Simulation summary

Q: What does optB86b-vdW on r2SCAN geometries give for rhodium impurity atoms dissolved in trigonal Ni2Al3 (P-3m1, trigonal) (rich limits set by the pure elements or spontaneous vacancies, ignoring other compounds) (remark: the same calculation in r2SCAN missed its lab check)?
A: The activation energy for Ni-vacancy-mediated diffusion at equilibrium under Ni-rich conditions, referenced to the most stable site is 4.52 eV and the Al-rich equilibrium activation enthalpy of diffusion via V_Ni, with its most stable site as the zero of energy is 2.98 eV.